crystal  symmetry  system  theory  computed widest gap near the Fermi level [eV]  computed gap between filled and empty levels [eV]  experiment
Ge4HfSnO8  P2/m, no. 10  -  DFT-PBEsol  1.498  1.498  -
α-zinc phosphide  P42/nmc, no. 137  Se_Zn defect (site 3 of 3), 1-in-24 replacement  DFT-HSE06  1.199  1.199  undoped Zn3P2 (tetragonal, P42/nmc): band gap 1.5 eV (direct)